Relaxed structures from a DFT study of Mg on Ga's site at the P core of the 30° Shockley partial in GaP (F-43m)

They can include metastable forms and reference structures, such as a clean host or a free molecule. Learned potentials proposed many of the starting structures, and made any amorphous part.

The defect in the dipole's cell (Ga287MgP288, charge -1), relaxed in r2SCAN:
576
Lattice="20.6184 -18.908 0.9328 19.5518 18.908 -0.8187 0 0 15.4207" pbc="T T T"
P 12.014 9.046 -0.342
Ga 27.621 9.832 -0.276
P 16.535 5.898 -0.174
Ga 25.44 6.672 -0.197
P 18.738 9.031 -0.156
P 25.411 9.028 -0.201
Ga 14.259 9.824 -0.222
Ga 20.965 9.811 -0.151
P 14.285 12.191 -0.197
P 21.069 2.743 -0.067
Ga 16.597 3.542 -0.111
Ga 23.285 3.53 -0.092
P 23.222 5.888 -0.145
Ga 18.764 6.674 -0.143
P 20.963 12.167 -0.117
Ga 16.528 12.971 -0.125
Ga 23.183 12.95 -0.145
P 23.2 15.298 -0.075
Ga 14.644 0.4 0.034
Ga 21.177 0.385 0.044
P 16.591 15.331 -0.041
Ga 18.834 16.133 -0.016
P 12.502 -0.439 0.106
Ga 25.825 -2.745 0.23
Ga 12.488 -2.804 0.263
P 28.167 -6.667 0.389
Ga 10.317 -6.069 0.435
P 10.35 -3.763 0.43
P 30.424 -3.446 0.388
Ga 30.407 -5.833 0.481
P 8.068 -6.738 0.57
Ga 5.85 -2.81 0.652
Ga 32.693 -2.7 0.827
P 5.899 -0.486 0.765
Ga 3.789 0.39 0.912
P 39.639 -0.408 1.064
Ga 37.439 0.395 1.121
P 32.866 -0.355 1.23
P 4.087 2.751 1.174
Ga 6.367 3.538 1.283
P 6.389 5.911 1.329
Ga 33.165 3.602 1.442
P 9.265 -0.608 1.505
P 33.201 5.951 1.476
Ga 8.643 6.667 1.507
P 10.986 2.697 1.641
P 30.953 2.885 1.608
Ga 28.759 6.729 1.609
P 28.744 9.074 1.629
Ga 10.895 9.866 1.56
Ga 13.204 3.532 1.733
P 13.165 5.897 1.662
P 26.56 5.901 1.722
Ga 15.4 6.68 1.739
P 15.387 9.043 1.718
Ga 24.303 9.817 1.736
P 17.723 2.748 1.841
P 24.405 2.747 1.839
Ga 19.946 3.531 1.85
Ga 26.614 3.539 1.776
P 19.885 5.889 1.793
Ga 22.109 6.672 1.783
P 22.081 9.03 1.773
Ga 17.622 9.822 1.77
P 17.637 12.184 1.805
P 24.298 12.172 1.764
Ga 19.868 12.971 1.822
P 28.885 -0.391 1.881
Ga 24.533 0.388 1.936
P 19.92 15.331 1.903
Ga 22.151 16.133 1.885
P 15.649 -0.397 2.026
P 22.321 -0.403 1.972
Ga 11.318 0.354 1.952
Ga 17.858 0.392 1.989
P 18.014 -16.143 2.124
Ga 20.241 -15.349 2.097
P 20.232 -3.544 2.105
Ga 15.772 -2.756 2.127
Ga 22.455 -2.76 2.109
P 20.3 -12.985 2.169
Ga 15.865 -12.183 2.222
Ga 22.535 -12.203 2.184
P 15.868 -9.827 2.243
P 22.552 -9.837 2.206
Ga 18.089 -9.045 2.203
P 18.066 -6.686 2.184
P 24.777 -6.688 2.222
Ga 20.29 -5.903 2.172
P 13.568 -3.559 2.212
P 26.972 -3.534 2.199
Ga 29.204 -2.708 2.239
Ga 30.938 0.627 2.242
Ga 24.787 -9.052 2.252
Ga 13.608 -5.918 2.256
Ga 27.014 -5.895 2.291
Ga 9.192 -2.863 2.261
P 29.281 -9.857 2.394
Ga 11.419 -9.074 2.368
P 11.402 -6.726 2.39
P 31.533 -6.661 2.443
Ga 6.959 -5.932 2.511
P 6.967 -3.585 2.558
Ga 33.786 -5.908 2.653
P 33.838 -3.546 2.736
Mg 7.238 0.4 2.665
Ga 36.105 -2.776 2.828
P 2.744 -0.407 2.864
Ga 0.549 0.397 2.917
P 36.336 -0.417 3.03
Ga 34.144 0.362 3.127
P 7.533 2.808 3.224
P 34.25 2.753 3.326
Ga 32.098 6.72 3.423
Ga 9.775 3.496 3.485
Ga 29.887 3.694 3.547
P 9.8 5.878 3.467
P 29.859 6.017 3.537
P 12.025 9.064 3.515
Ga 12.025 6.69 3.564
Ga 14.264 9.839 3.634
Ga 27.633 9.838 3.573
P 14.347 2.746 3.703
P 27.727 2.757 3.696
Ga 16.583 3.529 3.749
P 16.527 5.89 3.683
P 23.23 5.891 3.708
Ga 18.759 6.672 3.713
Ga 25.447 6.683 3.655
P 18.74 9.032 3.699
P 25.418 9.039 3.652
Ga 20.968 9.818 3.704
P 14.281 12.204 3.661
P 20.978 12.178 3.738
Ga 16.524 12.976 3.735
Ga 23.202 12.968 3.709
Ga 27.8 0.374 3.825
P 21.074 2.745 3.786
Ga 23.288 3.532 3.761
P 16.577 15.336 3.824
P 23.249 15.326 3.784
Ga 18.817 16.134 3.844
P 19.003 -0.402 3.908
P 25.604 -0.404 3.903
Ga 14.464 0.394 3.923
Ga 21.208 0.388 3.89
P 21.341 -16.141 4.017
Ga 23.588 -15.356 4.033
P 16.899 -3.548 4.05
Ga 19.111 -2.759 4.023
P 12.223 -0.415 4.021
Ga 16.906 -15.35 4.067
P 16.964 -12.985 4.133
P 23.648 -12.987 4.113
Ga 19.188 -12.198 4.103
P 19.201 -9.834 4.128
Ga 21.43 -9.051 4.129
P 21.411 -6.689 4.108
Ga 16.952 -5.906 4.113
Ga 23.642 -5.907 4.134
P 23.586 -3.548 4.059
Ga 12.43 -2.767 4.126
Ga 25.816 -2.754 4.093
Ga 25.891 -12.199 4.181
P 25.917 -9.828 4.193
Ga 14.759 -9.051 4.181
P 14.737 -6.696 4.168
P 28.172 -6.663 4.244
P 30.44 -3.442 4.239
P 12.547 -9.846 4.263
Ga 28.161 -9.042 4.296
Ga 10.255 -5.89 4.303
Ga 30.413 -5.83 4.334
P 10.21 -3.499 4.299
P 8.06 -6.718 4.42
Ga 5.918 -2.766 4.558
Ga 32.731 -2.731 4.669
P 6.11 -0.427 4.728
Ga 31.008 0.623 4.721
Ga 3.922 0.389 4.792
P 39.581 -0.406 4.934
Ga 37.382 0.398 5.002
P 4.098 2.765 5.021
P 33.058 -0.412 5.074
Ga 6.358 3.576 5.091
P 6.388 5.936 5.197
Ga 33.187 3.607 5.276
P 33.21 5.954 5.331
P 30.989 2.869 5.425
Ga 8.646 6.674 5.355
Ga 10.895 9.87 5.416
P 10.941 2.688 5.507
P 13.153 5.882 5.52
Ga 28.755 6.736 5.488
P 28.742 9.079 5.49
Ga 13.187 3.51 5.6
Ga 26.606 3.544 5.611
P 19.886 5.888 5.646
P 26.555 5.904 5.577
Ga 15.393 6.671 5.595
Ga 22.109 6.67 5.636
P 15.384 9.036 5.572
P 22.078 9.027 5.628
Ga 17.62 9.818 5.624
Ga 24.3 9.808 5.591
P 24.29 12.161 5.625
P 29.063 -0.34 5.727
P 17.727 2.747 5.691
P 24.398 2.747 5.695
Ga 19.949 3.53 5.702
P 17.638 12.179 5.656
Ga 19.87 12.97 5.673
Ga 22.148 16.139 5.725
P 15.668 -0.404 5.821
P 22.3 -0.406 5.842
Ga 17.871 0.391 5.808
Ga 24.502 0.388 5.816
P 19.921 15.33 5.75
P 18 -16.141 5.982
Ga 20.23 -15.346 5.951
P 20.296 -12.982 6.024
Ga 22.53 -12.195 6.037
P 18.066 -6.686 6.044
Ga 20.289 -5.905 6.03
P 13.572 -3.567 6.031
P 20.229 -3.546 5.965
Ga 15.775 -2.762 5.965
Ga 22.451 -2.762 5.968
Ga 11.157 0.373 6.027
Ga 15.871 -12.181 6.075
P 15.871 -9.825 6.101
P 22.553 -9.831 6.061
Ga 18.091 -9.045 6.06
Ga 24.789 -9.044 6.109
P 24.785 -6.679 6.077
Ga 13.614 -5.924 6.095
Ga 27.024 -5.883 6.145
P 26.994 -3.516 6.051
Ga 29.233 -2.676 6.088
Ga 11.419 -9.077 6.187
P 11.405 -6.728 6.177
P 29.283 -9.852 6.251
P 31.531 -6.658 6.302
Ga 6.954 -5.973 6.377
Ga 9.151 -2.879 6.358
Ga 33.782 -5.904 6.519
P 6.949 -3.633 6.455
P 33.826 -3.541 6.615
Ga 36.088 -2.764 6.695
P 2.729 -0.398 6.677
Ga 0.541 0.405 6.742
Ga 7.033 0.397 6.717
P 36.268 -0.4 6.927
Ga 34.058 0.42 7.048
P 7.451 2.734 7.039
P 9.134 -0.587 7.059
P 34.237 2.785 7.193
P 9.764 5.848 7.323
Ga 32.091 6.724 7.275
Ga 9.744 3.46 7.353
Ga 29.894 3.59 7.381
P 29.875 5.948 7.382
Ga 12.006 6.667 7.419
P 12.014 9.047 7.369
Ga 27.623 9.825 7.432
P 27.709 2.773 7.541
P 16.534 5.897 7.537
Ga 25.441 6.671 7.513
P 25.412 9.027 7.509
Ga 14.258 9.825 7.488
P 14.284 12.191 7.514
Ga 27.877 0.42 7.618
P 14.372 2.744 7.555
P 21.069 2.742 7.643
Ga 16.596 3.54 7.6
Ga 23.286 3.529 7.618
P 23.223 5.887 7.565
Ga 18.765 6.675 7.568
P 18.74 9.034 7.555
Ga 20.968 9.816 7.56
P 20.969 12.175 7.594
Ga 16.527 12.971 7.586
Ga 23.191 12.961 7.565
P 23.211 15.319 7.639
P 25.664 -0.393 7.729
P 16.589 15.332 7.67
Ga 18.831 16.133 7.696
P 12.462 -0.441 7.831
P 18.965 -0.401 7.768
Ga 14.618 0.396 7.752
Ga 21.178 0.384 7.752
P 21.339 -16.136 7.866
Ga 16.906 -15.346 7.93
Ga 23.585 -15.343 7.873
P 16.884 -3.545 7.906
P 23.595 -3.542 7.912
Ga 19.1 -2.758 7.878
Ga 25.826 -2.746 7.94
P 16.964 -12.982 7.991
P 23.645 -12.979 7.965
Ga 19.188 -12.197 7.96
Ga 25.886 -12.189 8.041
P 19.204 -9.834 7.984
Ga 14.75 -9.051 8.036
Ga 21.432 -9.05 7.986
P 14.724 -6.693 8.024
P 21.417 -6.688 7.963
Ga 16.942 -5.905 7.968
Ga 23.647 -5.903 7.989
Ga 12.489 -2.808 7.975
P 12.529 -9.828 8.114
P 25.913 -9.823 8.055
P 28.167 -6.664 8.102
Ga 10.316 -6.059 8.149
P 10.343 -3.744 8.146
P 30.424 -3.446 8.1
Ga 28.159 -9.043 8.153
Ga 30.407 -5.831 8.193
P 8.072 -6.745 8.277
Ga 5.866 -2.791 8.399
Ga 32.693 -2.699 8.537
P 5.898 -0.418 8.579
Ga 3.75 0.42 8.654
P 39.626 -0.406 8.783
Ga 37.429 0.397 8.836
P 32.865 -0.354 8.938
P 4.058 2.771 8.88
Ga 6.332 3.54 8.953
P 6.383 5.907 9.046
Ga 33.165 3.601 9.151
P 33.202 5.95 9.184
Ga 8.638 6.661 9.217
P 9.209 -0.605 9.324
P 10.983 2.696 9.339
P 30.952 2.885 9.319
Ga 28.761 6.724 9.318
P 28.747 9.067 9.336
Ga 10.892 9.861 9.272
Ga 13.21 3.529 9.444
P 13.16 5.892 9.371
P 26.56 5.899 9.432
Ga 15.398 6.677 9.45
P 15.385 9.04 9.429
Ga 24.302 9.811 9.445
P 17.724 2.747 9.55
P 24.405 2.746 9.549
Ga 26.615 3.538 9.485
P 19.884 5.888 9.503
Ga 22.108 6.671 9.493
P 22.08 9.029 9.483
Ga 17.621 9.821 9.48
P 17.636 12.182 9.515
P 24.295 12.166 9.475
Ga 19.868 12.97 9.533
P 28.883 -0.39 9.592
Ga 24.534 0.388 9.645
Ga 19.947 3.53 9.559
P 19.917 15.33 9.615
Ga 22.146 16.13 9.597
P 15.651 -0.401 9.73
P 22.322 -0.403 9.68
Ga 11.302 0.37 9.691
Ga 17.86 0.391 9.694
P 18.01 -16.142 9.836
Ga 20.236 -15.345 9.807
P 20.233 -3.545 9.814
Ga 15.777 -2.76 9.834
Ga 22.455 -2.76 9.819
P 20.297 -12.983 9.881
Ga 15.865 -12.184 9.931
Ga 22.53 -12.199 9.896
P 22.55 -9.834 9.92
Ga 18.09 -9.046 9.913
P 18.067 -6.687 9.893
P 24.776 -6.684 9.936
Ga 20.291 -5.904 9.881
P 13.574 -3.565 9.917
P 26.971 -3.533 9.91
P 15.869 -9.828 9.952
Ga 24.784 -9.046 9.969
Ga 13.614 -5.924 9.964
Ga 27.013 -5.895 10.003
Ga 9.19 -2.896 10.002
Ga 29.204 -2.708 9.951
Ga 30.937 0.627 9.952
P 29.278 -9.863 10.107
Ga 11.422 -9.081 10.073
P 11.409 -6.734 10.093
P 31.531 -6.666 10.155
Ga 6.96 -5.966 10.218
P 6.976 -3.618 10.268
Ga 33.783 -5.91 10.364
P 33.835 -3.548 10.447
Ga 7.211 0.385 10.361
Ga 36.1 -2.777 10.539
P 2.722 -0.409 10.585
Ga 0.528 0.401 10.637
P 36.326 -0.418 10.742
Ga 34.137 0.363 10.838
P 7.501 2.707 10.87
P 34.247 2.754 11.038
Ga 32.099 6.717 11.132
Ga 9.781 3.44 11.199
P 9.774 5.834 11.176
P 29.859 6.017 11.249
P 12.013 9.043 11.225
Ga 29.886 3.694 11.258
Ga 12.011 6.662 11.275
Ga 14.255 9.827 11.345
Ga 27.636 9.825 11.282
P 14.351 2.742 11.412
P 27.726 2.757 11.407
P 16.527 5.889 11.393
P 23.229 5.889 11.418
Ga 18.76 6.672 11.423
Ga 25.447 6.68 11.365
P 18.74 9.032 11.409
P 25.418 9.035 11.362
Ga 20.969 9.818 11.415
P 14.276 12.195 11.371
P 20.98 12.179 11.448
Ga 16.519 12.971 11.445
Ga 23.206 12.969 11.421
Ga 27.799 0.374 11.536
P 21.075 2.744 11.495
Ga 16.587 3.529 11.458
Ga 23.289 3.531 11.471
P 16.571 15.331 11.534
P 23.257 15.331 11.491
P 19.007 -0.402 11.613
P 25.602 -0.403 11.613
Ga 14.48 0.389 11.629
Ga 21.211 0.388 11.597
Ga 18.81 16.13 11.554
P 21.333 -16.139 11.73
Ga 23.577 -15.347 11.749
Ga 19.113 -2.76 11.732
P 12.245 -0.425 11.725
Ga 16.904 -15.349 11.78
P 16.962 -12.984 11.845
P 23.643 -12.984 11.827
Ga 19.185 -12.196 11.816
P 19.199 -9.833 11.84
Ga 21.428 -9.05 11.843
P 21.41 -6.689 11.82
Ga 16.954 -5.908 11.822
Ga 23.64 -5.904 11.847
P 16.902 -3.55 11.759
P 23.585 -3.546 11.771
Ga 12.443 -2.779 11.833
Ga 25.815 -2.753 11.804
Ga 25.887 -12.205 11.898
P 25.915 -9.834 11.907
Ga 14.76 -9.053 11.891
P 14.74 -6.699 11.878
P 12.549 -9.85 11.97
Ga 28.159 -9.047 12.009
P 28.17 -6.666 11.956
Ga 10.266 -5.917 12.009
Ga 30.411 -5.832 12.046
P 10.231 -3.533 12.009
P 30.438 -3.444 11.95
P 8.067 -6.735 12.127
Ga 5.94 -2.795 12.245
P 6.186 -0.43 12.342
Ga 32.729 -2.732 12.381
Ga 31.006 0.624 12.432
Ga 3.94 0.385 12.474
P 39.563 -0.409 12.645
Ga 37.369 0.399 12.714
P 4.096 2.751 12.727
P 33.055 -0.412 12.787
Ga 6.359 3.514 12.809
P 6.397 5.89 12.891
Ga 33.185 3.608 12.988
P 33.208 5.955 13.043
P 30.988 2.869 13.136
Ga 8.645 6.656 13.069
Ga 10.892 9.861 13.126
P 10.948 2.67 13.22
P 13.15 5.876 13.231
Ga 28.755 6.736 13.2
P 28.742 9.078 13.204
Ga 13.192 3.505 13.309
Ga 26.605 3.543 13.322
P 26.555 5.904 13.288
Ga 15.391 6.668 13.305
Ga 22.109 6.668 13.345
P 15.381 9.033 13.281
P 22.078 9.025 13.338
Ga 17.619 9.816 13.334
Ga 24.299 9.805 13.3
P 24.289 12.156 13.335
P 29.061 -0.34 13.438
P 17.73 2.748 13.402
P 24.397 2.747 13.406
Ga 19.951 3.53 13.412
P 19.886 5.888 13.356
P 17.637 12.177 13.365
Ga 19.868 12.967 13.383
Ga 22.149 16.134 13.436
P 15.685 -0.405 13.524
Ga 17.883 0.392 13.514
Ga 24.501 0.388 13.527
P 19.92 15.328 13.456
P 22.298 -0.404 13.553
P 17.998 -16.141 13.695
Ga 20.228 -15.344 13.668
P 20.293 -12.982 13.737
Ga 20.288 -5.904 13.741
P 13.578 -3.57 13.743
P 20.228 -3.545 13.677
Ga 15.779 -2.763 13.675
Ga 22.45 -2.76 13.679
Ga 11.187 0.351 13.721
Ga 15.87 -12.18 13.788
Ga 22.528 -12.197 13.754
P 15.869 -9.824 13.814
P 22.551 -9.832 13.774
Ga 18.089 -9.044 13.773
Ga 24.788 -9.045 13.82
P 18.065 -6.685 13.756
P 24.784 -6.679 13.788
Ga 13.617 -5.928 13.805
P 26.993 -3.516 13.761
Ga 29.232 -2.676 13.798
Ga 11.421 -9.086 13.897
P 11.411 -6.742 13.887
Ga 27.023 -5.883 13.855
P 29.28 -9.867 13.96
P 31.529 -6.665 14.012
Ga 6.956 -5.987 14.078
P 6.96 -3.652 14.148
Ga 9.168 -2.911 14.051
Ga 33.78 -5.908 14.229
P 33.824 -3.544 14.325
Ga 36.086 -2.766 14.406
P 2.737 -0.404 14.36
Ga 0.548 0.402 14.434
Ga 7.087 0.37 14.398
P 36.264 -0.402 14.64
P 9.189 -0.623 14.694
Ga 34.056 0.42 14.76
P 7.468 2.711 14.761
P 34.236 2.785 14.904
P 9.767 5.84 15.035
Ga 32.09 6.726 14.988
Ga 9.759 3.448 15.073
Ga 29.893 3.592 15.093
P 29.874 5.949 15.095
Ga 12.007 6.665 15.131
Ga 27.876 0.421 15.329
P 14.376 2.746 15.267
P 27.708 2.773 15.252
P 25.663 -0.392 15.44
P 18.964 -0.399 15.481
P 21.347 -16.14 15.576
Ga 23.599 -15.358 15.602
Ga 16.905 -15.346 15.642
P 16.882 -3.543 15.62
P 23.595 -3.541 15.623
Ga 19.098 -2.757 15.59
P 16.963 -12.982 15.703
P 23.65 -12.99 15.674
Ga 19.187 -12.196 15.673
Ga 25.894 -12.209 15.744
P 19.203 -9.833 15.695
Ga 14.748 -9.048 15.749
Ga 21.431 -9.049 15.698
P 14.722 -6.69 15.738
P 21.416 -6.687 15.674
Ga 16.94 -5.903 15.681
Ga 23.646 -5.902 15.699
P 12.527 -9.827 15.83
P 25.917 -9.836 15.756
Ga 28.159 -9.047 15.861
